Simulation summary

At the PBEsol level, a neutral Sb antisite on the Na site (Sb_{Na}) in CsNa2SbSe4 (I-42m, #121) (vs. pure elements, 32 atoms/cell) shows a defect formation energy of 2.8 eV. According to r2SCAN+rVV10, a neutral P-site vacancy (V_{P}) (site 2 of 2) in Al3N2P (Cm, #8) (vs. pure elements, 36 atoms/cell) (remark: doubtful: it includes the strain energy of another functional's geometry) has a defect formation energy of 2.0 eV. At the r2SCAN level, a neutral Ti-site vacancy (V_{Ti}) in Ti2TaMo6 (C2/m, #12) (vs. pure elements, 27 atoms/cell) shows a defect formation energy of 3.2 eV. According to PET-OMat-S (machine-learned potential), a neutral Sb vacancy (site 1 of 8) in InGa5Al2Sb8 (P1) (32-atom cell, from the pure elements) has a defect formation energy of 2.6 eV. According to PBEsol, a neutral Y-site vacancy (V_{Y}) in Mg2YSi2 (P4/mmm, #123) (vs. pure elements, 30 atoms/cell) has a defect formation energy of 3.6 eV. According to OFR2, the neutral Mo self-interstitial (Mo_{i}) in WTiMo2Se8 (Pmm2, #25) (vs. pure elements, 24 atoms/cell) (remark: doubtful: it includes the strain energy of another functional's geometry) has a defect formation energy of 2.8 eV. At the r2SCAN+D3(BJ) level, a neutral Pd antisite on the Cu site (Pd_{Cu}) in NbPd6Cu (P4/mmm, #123) (vs. pure elements, 32 atoms/cell) shows a defect formation energy of 0.2 eV. According to PBEsol, a neutral Ti antisite on the Ta site (Ti_{Ta}) (site 2 of 3) in Ta2TiC3 (Pmmm, #47) (vs. pure elements, 48 atoms/cell) has a defect formation energy of -0.5 eV. According to MACE-MPA-0 (machine-learned potential), a neutral O interstitial in Zr4TaNb3N8 (Amm2) (32-atom cell, from the pure elements) has a defect formation energy of 0.6 eV. At the HSE06 level, a neutral N interstitial defect (N_{i}) in RuPtO4 (P2_1/c, #14) (vs. pure elements, 24 atoms/cell) (remark: doubtful: it includes the strain energy of another functional's geometry) shows a defect formation energy of 3.8 eV. According to HSE06, a neutral Cu-on-Ge antisite in YCu6Ge2 (P4/mmm) (36-atom cell, from the pure elements) (remark: doubtful: it includes the strain energy of another functional's geometry) has a defect formation energy of 0.8 eV. At the WC level, a neutral Zn antisite on the Sn site (Zn_{Sn}) in Zn2SnSe4 (P-42m, #111) (vs. pure elements, 28 atoms/cell) (remark: doubtful: it includes the strain energy of another functional's geometry) shows a defect formation energy of 1.6 eV.